Compound	System	Functional	Remark	Result
reaction Rh(Me-amd)(CO)2* → Rh(Me-amd)(CO)* + CO* on Rh(111) precovered with 5.7 NH per nm²	1.57 nm² cell, Me-amd: N,N'-dimethylacetamidinate	optB88-vdW//rev-vdW-DF2	the same calculation in rev-vdW-DF2 missed its lab check on clean surfaces' barriers	energy barrier for the surface reaction from the adsorbed initial state 0.28 eV; E$_{a}$,app (from the gas-phase reactant) -2.11 eV; ΔE$_{TS}$ relative to the clean surface (gas-phase reference for both) 1.18 eV
reaction Ni(iPr-dad)2* → Ni(CH3CH(CH2)NCHCHNCH(CH3)CH3)(iPr-dad)* + H* on Al-terminated NiAl(100)	iPr-dad: 1,4-diisopropyl-1,4-diazabutadiene	r2SCAN+rVV10//rev-vdW-DF2	the same calculation in rev-vdW-DF2 missed its lab check	energy barrier for the surface reaction from the adsorbed initial state 1.23 eV; E$_{a}$,app (from the gas-phase reactant) -2.31 eV
surface reaction SiHCl$_{3}$(ads) → SiCl$_{3}$(ads) + H(ads) on Co/Si-terminated CoSi(100) initially covered with PF$_{3}$ at 4.3 per nm²	1.17 nm² surface supercell	RPBE//rev-vdW-DF2	an adsorbed state may be short-lived; the reactant is unbound in this method, so this means little	energy barrier for the surface reaction from the adsorbed initial state 1.15 eV
the reaction Pt(CH2CHCH2)2* → Pt(CH2CHCH2)(CH2CHCH)* + H* on Si-terminated PtSi(011) (axes b < a < c) precovered with 2.5 H per nm²	1.58 nm² cell	RPBE//rev-vdW-DF2	the barrier may be too low, as DFT didn't follow the whole path	energy barrier for the surface reaction from the adsorbed initial state 0.89 eV; E$_{a}$,app (from the gas-phase reactant) -1.41 eV; ΔE$_{TS}$ relative to the clean surface (gas-phase reference for both) 0.05 eV
reaction Pt(MeCp)(CH3)3* → Pt(MeCp)(CH3)2* + CH3* on Pt(111)	-	RPBE//rev-vdW-DF2	only an estimate, as no saddle converged; the reactant is unbound in this method, so this means little	energy barrier for the surface reaction from the adsorbed initial state 0.32 eV
bond-breaking step SiI$_{2}$CH$_{3}$* → CH$_{3}$* + SiI$_{2}$* on C54-TiSi$_{2}$(131) (a < b < c) terminated in Si/Ti	-	optB88-vdW//rev-vdW-DF2	the same calculation in rev-vdW-DF2 missed its lab check; only an estimate, as no saddle converged	energy barrier for the surface reaction from the adsorbed initial state 1.42 eV
reaction Ni(Cp)* → Ni* + (Cp)* on Ni/Si-terminated NiSi(111) precovered with 10.4 O per nm²	1.16 nm² surface supercell	optB88-vdW//rev-vdW-DF2	the same calculation in rev-vdW-DF2 missed its lab check on clean surfaces' barriers; the surface itself rearranges; the layer rearranges into a lower form than its reference; an adsorbed state may be short-lived; the layer has a lower arrangement that the search missed; the saddle has no imaginary mode on a rigid slab; counts from the reactant's rearranged layer; the top may be too high, as its layer is in a higher form than the reactant's; the search may have missed a lower arrangement of the layer; may include a further rebuilding of the surface	energy barrier for the surface reaction from the adsorbed initial state 0.00 eV
reaction Zr(CH3)(Cp)* → Zr(Cp)* + CH3* on Al-terminated D023-ZrAl3(110)	-	RPBE//rev-vdW-DF2	-	energy barrier for the surface reaction from the adsorbed initial state 0.38 eV
the reaction Al(CH3)3* → Al(CH3)2* + CH3* on Al-terminated Al3Ta(110) precovered with 15.1 F per nm²	1.4 nm² cell	RPBE//rev-vdW-DF2	the surface itself rearranges; the layer rearranges into a lower form than its reference; the layer has a lower arrangement that the search missed; counts from the reactant's rearranged layer; the top may be too high, as its layer is in a higher form than the reactant's; the search may have missed a lower arrangement of the layer; may include a further rebuilding of the surface; the path may rise further; only an estimate, as no saddle converged	energy barrier for the surface reaction from the adsorbed initial state 0.76 eV
the reaction CH2CHCH* → CHCHCH* + H* on Al/Cu-terminated θ-CuAl2(101)	-	r2SCAN+rVV10//rev-vdW-DF2	the same calculation in rev-vdW-DF2 missed its lab check; the surface itself rearranges	energy barrier for the surface reaction from the adsorbed initial state 1.10 eV
isomerization of the cyclic adsorbate cyclo[CCHCHCHCHCH]* to ring-opened CHCHCHCHCCH* on W(110)	-	optB88-vdW//rev-vdW-DF2	the same calculation in rev-vdW-DF2 missed its lab check	energy barrier for the surface reaction from the adsorbed initial state 0.76 eV
reaction SiH$_{2}$I$_{2}$* → SiH$_{2}$I* + I* on Ni-terminated δ-Ni$_{2}$Si(100) (axes b < a < c) precovered with 2.9 CH$_{2}$CHCH$_{2}$ per nm²	1.05 nm² surface supercell	optB88-vdW//rev-vdW-DF2	the same calculation in rev-vdW-DF2 missed its lab check on clean surfaces' barriers; the layer rearranges into a higher form than its reference, and a lower one may exist; it may split as it lands; the barrier may be too high, as the path starts above the reactants' lowest state; the saddle has no imaginary mode on a rigid slab; the barrier may be too low, as DFT didn't follow the whole path	energy barrier for the surface reaction from the adsorbed initial state 0.97 eV
the reaction Ir(C2H4)(Cp)* → Ir(C2H4)* + (Cp)* on Ir(100)	-	optB88-vdW//rev-vdW-DF2	the same calculation in rev-vdW-DF2 missed its lab check; an adsorbate's ring lies on the surface, and has nearly left its metal	energy barrier for the surface reaction from the adsorbed initial state 0.62 eV
surface step Rh(CH$_{2}$CHCH$_{2}$)(CO)$_{2}$(ads) → Rh(CO)$_{2}$(ads) + CH$_{2}$CHCH$_{2}$(ads) on Al/Rh-terminated RhAl(110) with a preadsorbed H coverage of 7.9 nm⁻²	1.01 nm² surface supercell	r2SCAN+rVV10//rev-vdW-DF2	the same calculation in rev-vdW-DF2 missed its lab check on clean surfaces' barriers; the surface itself rearranges; the layer rearranges into a higher form than its reference, and a lower one may exist	energy barrier for the surface reaction from the adsorbed initial state 2.07 eV; E$_{a}$,app (from the gas-phase reactant) -0.51 eV; ΔE$_{TS}$ relative to the clean surface (gas-phase reference for both) 2.31 eV
reaction Al(acac)Cl* → Al(acac)* + Cl* on Al-terminated Ni2Al3(10-11)	acac: acetylacetonate	RPBE//rev-vdW-DF2	the saddle has no imaginary mode on a rigid slab	energy barrier for the surface reaction from the adsorbed initial state 0.81 eV
reaction Ru(cymene)(chd)* → Ru(cymene)* + chd* on Ru(10-15)	chd: 1,3-cyclohexadiene, cymene: p-cymene	RPBE//rev-vdW-DF2	an adsorbate's ring lies on the surface, and has nearly left its metal	energy barrier for the surface reaction from the adsorbed initial state 0.23 eV
the reaction Ta(CH3O)5(NH3)* → Ta(CH3O)4(NH3)* + CH3O* on N-terminated ε-TaN(10-11)	-	rev-vdW-DF2	this method missed its lab check; the barrier may be too low, as DFT didn't follow the whole path	energy barrier for the surface reaction from the adsorbed initial state 0.02 eV
reaction Ti(N(CH3)2)2Cl2* → Ti(CH3NCH2)(N(CH3)2)Cl2* + H* on Al-terminated Al3Ti(110) precovered with 17.1 Al per nm²	1.4 nm² surface supercell	optB88-vdW//rev-vdW-DF2	the same calculation in rev-vdW-DF2 missed its lab check on clean surfaces' barriers	energy barrier for the surface reaction from the adsorbed initial state 1.27 eV; E$_{a}$,app (from the gas-phase reactant) 0.31 eV
the reaction Mo(CH2CHCH2)Cp(CO)2* → Mo(CH2CHCH)Cp(CO)2* + H* on Mo(110) precovered with 9.1 CO per nm²	1.75 nm² cell	r2SCAN+rVV10//rev-vdW-DF2	the same calculation in rev-vdW-DF2 missed its lab check on clean surfaces' barriers	energy barrier for the surface reaction from the adsorbed initial state 0.54 eV; ΔE$_{TS}$ relative to the clean surface (gas-phase reference for both) 1.98 eV
reaction NiCp(NO)* → Ni(NO)* + (Cp)* on Si-terminated NiSi2(111) precovered with 5.2 I per nm²	1.15 nm² surface supercell	r2SCAN+rVV10//rev-vdW-DF2	the same calculation in rev-vdW-DF2 missed its lab check on clean surfaces' barriers; an adsorbed state may be short-lived	energy barrier for the surface reaction from the adsorbed initial state 0.79 eV
decomposition of HfNI$_{2}$* into HfI$_{2}$* and N* over Hf/N-terminated HfN(100)	-	r2SCAN+rVV10//rev-vdW-DF2	the same calculation in rev-vdW-DF2 missed its lab check	energy barrier for the surface reaction from the adsorbed initial state 3.13 eV
the reaction AlCl2I* → AlClI* + Cl* on Al/Cu-terminated η2-CuAl(001) (axes b < c < a)	-	rev-vdW-DF2	this method missed its lab check; the saddle is mainly another motion than the bond's breaking	energy barrier for the surface reaction from the adsorbed initial state 0.45 eV; E$_{a}$,app (from the gas-phase reactant) -1.85 eV
SiClN(CH$_{3}$)$_{2}$(ads) → N(CH$_{3}$)$_{2}$(ads) + SiCl(ads) on mixed-terminated (Co/Si) CoSi$_{2}$(110)	-	r2SCAN+rVV10//rev-vdW-DF2	the same calculation in rev-vdW-DF2 missed its lab check	energy barrier for the surface reaction from the adsorbed initial state 0.60 eV
the reaction Ru(CH3C(O)CC(CH3)O)(acac)* → Ru(acac)* + CH3C(O)CC(CH3)O* on Al-terminated RuAl(100)	acac: acetylacetonate	rev-vdW-DF2	this method missed its lab check	energy barrier for the surface reaction from the adsorbed initial state 1.27 eV
the reaction SiCl3OCH(CH3)2* → CH3CH(CH3)O* + SiCl3* on Si/Ti-terminated Ti5Si3(0001)	-	rev-vdW-DF2	this method missed its lab check; the program warned about an electronic state; only an estimate, as no saddle converged	energy barrier for the surface reaction from the adsorbed initial state 0.93 eV; E$_{a}$,app (from the gas-phase reactant) -1.64 eV
reaction SiH$_{3}$N(CH$_{3}$)$_{2}$* → SiH$_{2}$N(CH$_{3}$)$_{2}$* + H* on Si-terminated tetragonal MoSi$_{2}$(112) precovered with 2.4 (CH$_{3}$)$_{3}$CN per nm²	1.65 nm² surface supercell	r2SCAN+rVV10//rev-vdW-DF2	the same calculation in rev-vdW-DF2 missed its lab check on clean surfaces' barriers	energy barrier for the surface reaction from the adsorbed initial state 1.23 eV; E$_{a}$,app (from the gas-phase reactant) 0.84 eV
reaction Si$_{3}$H$_{8}$* → SiH$_{3}$SiHSiH$_{3}$* + H* on Ru/Si-terminated CsCl-type RuSi(110) with 6.2 CO per nm² preadsorbed	0.97 nm² surface supercell	optB88-vdW//rev-vdW-DF2	the same calculation in rev-vdW-DF2 missed its lab check on clean surfaces' barriers; it may split as it lands; the barrier may be too high, as the path starts above the reactants' lowest state	energy barrier for the surface reaction from the adsorbed initial state 0.82 eV
chlorine transfer from adsorbed SiClF to the Si-terminated HfSi(210) surface (b < c < a setting) to form adsorbed SiF	-	optB88-vdW//rev-vdW-DF2	the same calculation in rev-vdW-DF2 missed its lab check	energy barrier for the surface reaction from the adsorbed initial state 0.16 eV